Computed values

Q: What does r2SCAN meta-GGA give for an O atom (bonded to 1 In, 1 Ga and 2 Zn; to 1 Ga and 2 Zn without the defect; 3.61 Å from the defect) at interstitial H (charge -1; as a hydroxyl; nearest metals Ga at 2.3 Å, Ga at 2.5 Å, Zn at 2.8 Å, In at 2.9 Å and In at 3.0 Å) in a-InGaZnO4 (remark: not checked against measurements; a learned potential made the glass; it may ionize in a larger cell; metals trap two of the electrons, and in HSE06 such forms are almost never as stable as charge +1; includes a lasting rearrangement of the glass; without the cell's charged background, about 0.2 eV higher per unit of positive charge; with the core hole its sign may differ)?
A: The initial-state O 1s binding-energy shift (relative to its element's mean in the defect-free film) is -0.06 eV and the initial-state O 1s binding-energy shift (relative to the same atom without the defect) is 0.61 eV.

Task: estimate the RPBE result for the Σ67 (776)[1-10] symmetric tilt grain boundary in bcc W (remark: the same calculation in r2SCAN missed its lab check).
Answer: grain boundary energy 2.410 J/m²

Task: estimate the r²SCAN+rVV10 result for a threefold-coordinated O with a dangling bond (bonded to three Hf) near the a-HfO2/monolayer-MoS2 interface (1.5 Å into the amorphous HfO2 from interface 2) (remark: one site in one model; a metastable level in HSE06; the same calculation in HSE06 missed its lab check).
Answer: transition level above valence band of monolayer MoS2 (0/-1) 0.11 eV

Q: What does HSE06 + transition-state theory with a kT/h prefactor give for Si4O5N2/Si(001) interface with a nearby oxygen vacancy (0.3 Å into the amorphous Si4O5N2 from interface 1, total charge 0, reaction: Si-Si + HF → Si-F + H-Si) (remark: one path at one site in one model; the reactants have a lower arrangement; not checked against measurements)?
A: The log10 of the zero-point-corrected forward rate per second (at 125 °C) is 8.3 and the log10 of the zero-point-corrected forward rate per second (at 400 °C) is 10.4.

Q: What does LAK + Landauer transport give for H segregated to the Σ11 (113)[1-10] symmetric tilt GB in face-centred cubic Ir (interstitial, 1.17 solute atoms per nm²) (remark: the same calculation in r2SCAN missed its lab check on pure metals' clean boundaries; may not be converged)?
A: The specific resistance added to the clean boundary's is 0.003 fΩ m², the specific resistance is 0.301 fΩ m², the mean electron reflection probability is 37.6 % and the Landauer conductance per area is 1.250 ×10¹⁵ S/m².

Q: What does RPBE give for a single Mo adatom on one layer of pseudomorphic Ru on Rh(111) (remark: the same calculation in r2SCAN+rVV10 missed its lab check on metal adatoms; the added element's arrangement is assumed)?
A: The adsorption energy from the free atom (negative if bound) is -5.197 eV.

Q: What does ωB97M-V//ωB97X-D3(BJ) give for the gas-phase dissociative electron attachment e⁻ + GaMe(NCO) → Ga(NCO)⁻ + CH3 (remark: not checked against measurements)?
A: The thermochemical threshold energy at 0 K is 0.59 eV.

Q: What does r²SCAN with semicore states give for an In atom (bonded to 5 O at 2.06 to 2.21 Å) in amorphous In-Ga oxide (In:Ga = 3:1) (defect-free, quenched sample 2) (remark: such values missed their lab check, which had only other elements; a learned potential made the glass)?
A: The quadrupole coupling C_Q of ¹¹⁵In is 397 MHz.